KP2Po (space group P21/m) was studied in r2SCAN+rVV10, where its electrons per atom (filled shells, K 3p) equals 6.0, its band centre from the valence band top (filled shells, K 3p) equals -13.95 eV, its electrons per atom (filled shells, P 3p) equals 3.4, its band centre from the valence band top (filled shells, P 3p) equals -4.09 eV, its electrons per atom (filled shells, Po 6p) equals 4.5 and its band centre from the valence band top (filled shells, Po 6p) equals -1.37 eV. Tm2ErK3Se6 (space group C2/m) was studied in r2SCAN+rVV10, where its volume equals 28 Å³/atom. FePa2Th (space group Cmcm) was studied in DFT-r2SCAN, where its plasma frequency equals 4.66 eV, its rms Fermi velocity equals 4.02 ×10⁵ m/s, its resistivity times mean free path equals 9.89 ×10⁻¹⁶ Ω m², its lowest plasma frequency equals 3.61 eV, its highest plasma frequency equals 5.26 eV and its resistivity times mean free path along best axis equals 7.44 ×10⁻¹⁶ Ω m². Within DFT-r2SCAN, Sr2ZrIrO6 (space group Fm-3m) is found to have a site moments (Ir) of 0.46 μB and a site moments (O) of 0.06 μB.